formula, symmetry, theory, remark, bulk modulus B0 [GPa]
PdNiSn, P42/mmc, DFT-PBEsol, -, 139
Ca3LaCd4Si4, "C2/m, monoclinic", MACE-MPA-0 (machine-learned potential), doubtful: it relaxed to a cell whose proportions differ from the given one's by over 8%, 52
Cs2SnCl4Br2, "I4/mmm, tetragonal", DFT-PBEsol, -, 11
CaZn5O6, "P31m, trigonal", PET-MAD-S 1.6+D3(BJ) (machine-learned potential), -, 134